Q: What does r2SCAN give for Ca6Pd5Au (Immm)?
A: The average Bader charge of Ca is 1.34 e, the average Bader charge of Pd is -1.35 e and the average Bader charge of Au is -1.33 e.

Q: What does r²SCAN+U give for the cerium protactinium molybdenum oxide CePaMoO₆ (P3̄1c)?
A: The average Bader charge of Ce is 2.46 e, the average Bader charge of Pa is 2.92 e, the average Bader charge of Mo is 2.02 e and the average Bader charge of O is -1.23 e.

Q: What does r2SCAN give for the barium silver tin germanide BaAg₂SnGe (P4/nmm)?
A: The average Bader charge of Ba is 1.29 e, the average Bader charge of Ag is -0.40 e, the average Bader charge of Sn is -0.09 e and the average Bader charge of Ge is -0.40 e.

Q: What does r2SCAN give for Ca5Cu2Sn (I4/mcm)?
A: The average Bader charge of Ca is 1.28 e, the average Bader charge of Cu is -1.80 e and the average Bader charge of Sn is -2.79 e.

Q: What does r2SCAN give for Nb₃WMo intermetallic (C2/m)?
A: The average Bader charge of Nb is 0.38 e, the average Bader charge of W is -0.67 e and the average Bader charge of Mo is -0.47 e.

Task: estimate the r2SCAN result for YCo₂SiB (I4mm).
Answer: average Bader charge of Y 1.71 e, average Bader charge of Co -0.45 e, average Bader charge of Si -0.13 e and average Bader charge of B -0.68 e

Task: estimate the r2SCAN result for Ge₁₄Si₁₇P (Pm).
Answer: average Bader charge of Ge -0.21 e, average Bader charge of Si 0.27 e and average Bader charge of P -1.61 e

Task: estimate the r²SCAN+rVV10 result for the cesium rubidium vanadium selenide CsRb₂VSe₄ (I4̄2m).
Answer: average Bader charge of Cs 0.78 e, average Bader charge of Rb 0.81 e, average Bader charge of V 1.47 e and average Bader charge of Se -0.97 e

Task: estimate the r2SCAN result for the magnesium vanadium oxide MgV₂O₆ (C2/c).
Answer: average Bader charge of Mg 1.78 e, average Bader charge of V 2.30 e and average Bader charge of O -1.06 e

Task: estimate the r2SCAN result for the sodium palladium chloride Na₂PdCl₆ (P2₁/c).
Answer: average Bader charge of Na 0.90 e, average Bader charge of Pd 1.04 e and average Bader charge of Cl -0.47 e

Q: What does r²SCAN+rVV10 give for PbGa2UCl8 (P2/m)?
A: The average Bader charge of Pb is 1.36 e, the average Bader charge of Ga is 0.78 e, the average Bader charge of U is 2.39 e and the average Bader charge of Cl is -0.66 e.

Task: estimate the r2SCAN result for Nb4Co5Bi5 (I-4).
Answer: average Bader charge of Nb 1.10 e, average Bader charge of Co -0.68 e and average Bader charge of Bi -0.21 e

Task: estimate the r²SCAN+rVV10 result for the potassium silver rhenium chloride KAgReCl₆ (P3̄1c).
Answer: average Bader charge of K 0.87 e, average Bader charge of Ag 0.63 e, average Bader charge of Re 1.85 e and average Bader charge of Cl -0.56 e

Q: What does r2SCAN give for Cu3AgZn2 (C2/m)?
A: The average Bader charge of Cu is -0.06 e, the average Bader charge of Ag is -0.30 e and the average Bader charge of Zn is 0.24 e.

Task: estimate the r²SCAN+rVV10 result for C₁₈H₁₂F₄MnN₂O₆ (P1̄).
Answer: average Bader charge of N -1.35 e, average Bader charge of H 0.27 e, average Bader charge of Mn 1.57 e, average Bader charge of C 0.45 e, average Bader charge of O -1.27 e and average Bader charge of F -0.68 e

Q: What does r2SCAN give for Ba₂Pd₄GeSb₃ (P4̄m2)?
A: The average Bader charge of Ba is 1.29 e, the average Bader charge of Pd is -0.59 e, the average Bader charge of Ge is -0.02 e and the average Bader charge of Sb is -0.07 e.

Task: estimate the r2SCAN result for Mg₂ZrIn₄ intermetallic (I4/mmm).
Answer: average Bader charge of Mg 1.45 e, average Bader charge of Zr 0.87 e and average Bader charge of In -0.94 e

Task: estimate the r2SCAN result for NaLaMgPoO₆ (P2₁/m).
Answer: average Bader charge of Na 0.89 e, average Bader charge of La 2.18 e, average Bader charge of Mg 1.77 e, average Bader charge of Po 3.01 e and average Bader charge of O -1.31 e

Q: What does r2SCAN give for Cs₂S₂O₈ (P2₁/c)?
A: The average Bader charge of Cs is 0.93 e, the average Bader charge of S is 3.95 e and the average Bader charge of O is -1.22 e.

Task: estimate the r2SCAN result for Ca₂Y₂Au₃ intermetallic (R3̄m).
Answer: average Bader charge of Ca 1.36 e, average Bader charge of Y 1.61 e and average Bader charge of Au -1.98 e

Q: What does r2SCAN give for CaRhPtSi2 (I-4m2)?
A: The average Bader charge of Ca is 1.41 e, the average Bader charge of Rh is -0.83 e, the average Bader charge of Pt is -1.48 e and the average Bader charge of Si is 0.45 e.

Q: What does r²SCAN+rVV10 give for KH₂SI (Pmma)?
A: The average Bader charge of K is 0.84 e, the average Bader charge of H is 0.04 e, the average Bader charge of S is -0.16 e and the average Bader charge of I is -0.77 e.

Task: estimate the r²SCAN+rVV10 result for the cesium lithium tantalum selenide CsLi₂TaSe₄ (Ama2).
Answer: average Bader charge of Cs 0.84 e, average Bader charge of Li 0.88 e, average Bader charge of Ta 1.77 e and average Bader charge of Se -1.09 e

Q: What does r2SCAN give for Mg14NbSn (Amm2)?
A: The average Bader charge of Mg is 0.53 e, the average Bader charge of Nb is -4.07 e and the average Bader charge of Sn is -2.42 e.